Calculated properties

compound  space group  system  theory  remark  result
h-BN  P63/mmc, #194  under biaxial strain of +3% in the (0001) plane, other dimensions fixed  rev-vdW-DF2  doubtful  hole mass (harmonic mean over directions) 0.967 m_e
AlGaPSb  Pm, #6  -  PET-OMat-S (machine-learned potential)  -  bulk modulus 59 GPa